Within DFT-HSE06, interstitial Co in InAl7N8 (Cm) (an ordered alloy) is found to have a distance from the Co atom to its nearest neighbour, N (charge +3) of 1.94 Å, a distance from the Co atom to its nearest neighbour, N (charge +2) of 1.96 Å, a distance from the Co atom to its nearest neighbour, N (charge +1) of 2.08 Å, a distance from the Co atom to its nearest neighbour, N (charge 0) of 1.85 Å and a distance from the Co atom to its nearest neighbour, N (charge -1) of 1.94 Å.
Within DD-RSH-CAM, interstitial Co in wurtzite AlN (P63mc) is found to have a distance from the Co atom to its nearest neighbour, N (charge +2) of 2.03 Å, a distance from the Co atom to its nearest neighbour, N (charge +1) of 2.09 Å and a distance from the Co atom to its nearest neighbour, N (charge -2) of 2.02 Å.